Simulation summary

crystal	space group	case	theory	remark	result	measured
ordered Cd0.5Hg0.25Zn0.25Te	Cm	[001]–[010] shear strain: +1.5%	GGA-PBEsol	doubtful: the gap is so narrow that the bands may be inverted	hole mass (harmonic mean over directions) 0.078 m_e	-
C6H5IN2	P-1	-	r2SCAN+D4	-	lowest optical phonon at the zone centre (negative if imaginary) 29.99 cm⁻¹; mean electronic relative permittivity 3.422; long-wavelength refractive index (mean over directions) 1.850	-
CrHf2NbN4	I-4m2	-	PET-OMat-S (machine-learned potential)	-	elastic constant C44 64.61 GPa; Poisson's ratio (Hill average) 0.315; longitudinal speed of sound in a polycrystal 6.034 km/s; transverse speed of sound in a polycrystal 3.133 km/s; elastic Debye temperature 470.0 K	-
GaAs (gallium arsenide)	Cmcm	-	PET-MAD-S 1.6 (machine-learned potential)	doubtful	formation energy -0.03 eV/atom	GaAs (F-43m): formation enthalpy -71 kJ/mol (298 K)
ZnSnAsP	I212121	-	GW (G0W0@r2SCAN)	-	theoretical band gap 1.15 eV	-
Ru5Co3PtNi	P4mm	-	MACE-MPA-0 (machine-learned potential)	without LO-TO splitting	highest zone-center phonon frequency 214 cm-1	-
CuCo5Ge3	P6_3/mcm	-	WC	-	density of states within about 0.4 eV of the Fermi level 0.844 states/eV per atom; spin polarisation near the Fermi level -15.25 %; largest spin moment on one atom 0.585 μB	-
CuAl3	Pm-3m	-	r²SCAN	-	density 4.087 g/cm³; mean distance to the nearest neighbour 2.748 Å; lattice constant a 3.886 Å; mean distance from the Al site to its 12 nearest neighbours 2.748 Å	-